DFT results

Cu1 Sb7 Zr4 [P4bm]
functional: r²SCAN
volume per atom: 23 Å³ per atom